DFT results

## balanced reaction Mo(C₆H₆)₂(g) + 6 N₂H₄(g) ⟶ Mo(s) + 12 H₂(g) + 12 HCN(g)
ωB97M-V with measured sublimation enthalpies results
remark: this method missed its lab check
reaction enthalpy at 298 K: 8.27 eV

## reaction Ru(C6H6)(tmm)(g) + 4 NH3(g) → Ru(s) + C6H6(g) + 4 HCN(g) + 7 H2(g), tmm: trimethylenemethane
ωB97M(2) with measured sublimation enthalpies results
remark: the same calculation in ωB97M-V missed its lab check
reaction enthalpy at 298 K: 5.84 eV